Simulation summary

At the DFT-r2SCAN level, a neutral missing gold atom in tetragonal BaAuAgGe2 (#119) (periodic cell with 25 atoms) shows an electronic density of states near the Fermi level (within about 0.4 eV) of 0.375 states/eV per atom. At the DFT-PBEsol level, tetragonal Nb2Pt9Al (#123) shows an electronic density of states near the Fermi level (within about 0.4 eV) of 0.737 states/eV per atom.